Zr<sub>2</sub>SiGeO<sub>8</sub> (#82), neutral vacancy on the Zr sublattice (V<sub>Zr</sub>) (site 2 of 2), 24-atom supercell, referenced to the pure elements by MACE-MPA-0 (machine-learned potential) -> formation energy 15.55 eV
zirconium ditelluride (#164), neutral H interstitial defect (H<sub>i</sub>), tellurium-rich, 27 atoms/cell by PBE+D3(BJ) -> formation energy 0.37 eV
Mg<sub>2</sub>Sn<sub>3</sub>O<sub>8</sub> (#186), neutral vacancy on the O sublattice (V<sub>O</sub>) (next to 3 Sn), 26-atom supercell, referenced to the pure elements by PBE+D3 (remark: doubtful: it includes the strain energy of another functional's geometry) -> formation energy 3.65 eV
SnGe3SSe3 (R3m), neutral Se vacancy (site 2 of 3), 32-atom cell, from the pure elements by GGA-PBEsol (remark: doubtful: it includes the strain energy of another functional's geometry) -> formation energy 2.43 eV
RuO2 (P42/mnm), neutral O vacancy, 24-atom cell, Ru-rich by MACE-MPA-0 (machine-learned potential) -> formation energy 1.67 eV
WMo<sub>2</sub>C<sub>3</sub> (#187), neutral vacancy on the C sublattice (V<sub>C</sub>) (next to 6 Mo), 24-atom supercell, referenced to the pure elements by PET-OMat-S (machine-learned potential) -> formation energy 2.37 eV
Y<sub>2</sub>TaNbO<sub>8</sub> (#5), neutral vacancy on the Y sublattice (V<sub>Y</sub>) (site 1 of 2), 24-atom supercell, referenced to the pure elements by GGA-PBE (remark: doubtful: the cell isn't fully relaxed) -> formation energy 14.31 eV
In<sub>2</sub>SeS (#160), neutral vacancy on the S sublattice (V<sub>S</sub>), 28-atom supercell, referenced to the pure elements by PET-MAD-S 1.6+D3(BJ) (machine-learned potential) -> formation energy 2.97 eV
Ti<sub>3</sub>NbC<sub>2</sub> (#44), neutral vacancy on the Ti sublattice (V<sub>Ti</sub>) (site 1 of 3), 24-atom supercell, referenced to the pure elements by PET-OMAD-S (machine-learned potential) -> formation energy 4.55 eV
GeSi<sub>9</sub> (#160), neutral Si antisite on the Ge site (Si<sub>Ge</sub>), germanium-rich, 40 atoms/cell by WC (remark: doubtful: it includes the strain energy of another functional's geometry) -> formation energy -0.09 eV
Li<sub>2</sub>AgSn (#225), neutral Ag antisite on the Sn site (Ag<sub>Sn</sub>), 32-atom supercell, referenced to the pure elements by r²SCAN -> formation energy 0.38 eV
monoclinic HfO2 (P21/c), neutral O vacancy (4-fold site), 24-atom cell, O-rich by MACE-MPA-0 (machine-learned potential) -> formation energy 6.51 eV
Sc<sub>2</sub>Ge<sub>2</sub>Te<sub>5</sub> (#164), neutral interstitial Ge (Ge<sub>i</sub>), 36-atom supercell, referenced to the pure elements by LDA (remark: doubtful: it includes the strain energy of another functional's geometry) -> formation energy 0.78 eV
HfZr<sub>2</sub>TiSi<sub>4</sub> (#6), neutral vacancy on the Hf sublattice (V<sub>Hf</sub>), 32-atom supercell, referenced to the pure elements by GGA-PBEsol -> formation energy 3.90 eV
InGaSe<sub>2</sub> (#164), neutral H interstitial defect (H<sub>i</sub>), 32-atom supercell, referenced to the pure elements by rev-vdW-DF2 -> formation energy 1.24 eV
Mn<sub>6</sub>SnBi (#187), neutral vacancy on the Mn sublattice (V<sub>Mn</sub>) (12-fold site), 24-atom supercell, referenced to the pure elements by AM05 (remark: doubtful: it includes the strain energy of another functional's geometry) -> formation energy 0.76 eV
rock-salt ScC (Fm-3m), neutral H interstitial, 54-atom cell, Sc-rich by r²SCAN -> formation energy -0.76 eV
SnGeO4 (Cmmm), neutral Ge vacancy, 24-atom cell, from the pure elements by GGA-PBEsol -> formation energy 11.65 eV
SiGe (#44), neutral vacancy on the Ge sublattice (V<sub>Ge</sub>), 32-atom supercell at +1.2% equibiaxial strain parallel to (110), Si-rich growth conditions by GGA-PBEsol -> formation energy 3.59 eV
HfZrN2 (I41/amd), neutral Zr vacancy, 32-atom cell, from the pure elements by GGA-PBEsol -> formation energy 3.02 eV
α-NaFeO2-type SrHfN<sub>2</sub> (#166), neutral vacancy on the Hf sublattice (V<sub>Hf</sub>), 28-atom supercell, referenced to the pure elements by GGA-PBEsol -> formation energy 11.29 eV
Li<sub>4</sub>Rh<sub>2</sub>ZnPb (#160), neutral Zn antisite on the Li site (Zn<sub>Li</sub>) (site 4 of 4), 32-atom supercell, referenced to the pure elements by LDA (remark: doubtful: it includes the strain energy of another functional's geometry) -> formation energy -0.18 eV
CaCo2As2 (I4/mmm), neutral Co vacancy, 25-atom cell, from the pure elements by GGA-PBE (remark: doubtful) -> formation energy 0.23 eV
Ag<sub>3</sub>CuI<sub>4</sub> (#215), neutral vacancy on the Cu sublattice (V<sub>Cu</sub>), 32-atom supercell, referenced to the pure elements by vdW-DF-C09 (remark: doubtful: it includes the strain energy of another functional's geometry) -> formation energy -0.15 eV
lithium titanium silicate (#129), neutral Li antisite on the Ti site (Li<sub>Ti</sub>), 36-atom supercell, referenced to the pure elements by BLYP (remark: doubtful: it includes the strain energy of another functional's geometry) -> formation energy 10.15 eV
TaWS<sub>4</sub> (#187), neutral vacancy on the Ta sublattice (V<sub>Ta</sub>), 24-atom supercell, referenced to the pure elements by GGA-PBE (remark: doubtful: it includes the strain energy of another functional's geometry) -> formation energy 5.33 eV
Pb2ZrTiO6 (Pmm2), neutral O vacancy (next to 2 Zr), 30-atom cell, from the pure elements by r²SCAN (remark: doubtful: it includes the strain energy of another functional's geometry) -> formation energy 5.64 eV
In<sub>2</sub>Ga<sub>3</sub>As<sub>5</sub> (#8), neutral vacancy on the As sublattice (V<sub>As</sub>) (site 2 of 5), 40-atom supercell, referenced to the pure elements by GGA-PBE (remark: doubtful: it includes the strain energy of another functional's geometry) -> formation energy 1.65 eV
MgNiH<sub>2</sub> (#123), neutral vacancy on the Ni sublattice (V<sub>Ni</sub>), biaxially strained by +1% in the (001) plane (ordered-cell indices), supercell of 32 atoms, chemical potentials of the pure elements by GGA-PBEsol -> formation energy 0.43 eV
zinc metasilicate (#8), neutral vacancy on the Zn sublattice (V<sub>Zn</sub>) (4-fold site), 40-atom supercell, referenced to the pure elements by GGA-PBE (remark: doubtful: the cells may differ in a second way, such as a distortion that only some of them made, so their differences needn't come from the stated change) -> formation energy 2.60 eV
Sn<sub>3</sub>GeSi<sub>8</sub> (#8), neutral Sn antisite on the Si site (Sn<sub>Si</sub>) (site 4 of 8), 36-atom supercell, referenced to the pure elements by GGA-PBEsol -> formation energy -0.04 eV
C15 MgZn<sub>2</sub>, neutral H interstitial defect (H<sub>i</sub>), magnesium-rich, 24 atoms/cell by r²SCAN -> formation energy 0.81 eV